SiO2(101) (α-cristobalite, 4.9 Cl/nm²), etch step (*O)3SiCl + HF(g) + H2O(g) → (*O)3SiF + HCl(g) + H2O(g) (HF replacing Cl, with H2O as the proton's relay), 1.63 nm² cell | HSE06-D3(BJ)//r²SCAN+rVV10 with a CCSD(T) cluster correction (remark: r2SCAN+rVV10 missed its lab check on barriers; a higher saddle may lie on the way) | activation barrier (from the adsorbed state) 0.99 eV | transition-state energy (relative to the separated reactants) 0.34 eV | reverse barrier (from the adsorbed products) 1.35 eV
Si(100) (2×1) reconstructed surface with every dimer atom capped by one H, reaction Ru(dmbd)(CO)3 → Ru(dmbd)(CO)2* + CO (Ru(dmbd)(CO)3 = tricarbonyl(2,3-dimethylbutadiene)ruthenium), 1.18 nm² cell | ωB97M-V//r²SCAN+rVV10 (remark: r2SCAN+rVV10 missed its lab check on barriers) | activation barrier (from the adsorbed state) 1.55 eV | transition-state energy (relative to the separated reactants) 0.87 eV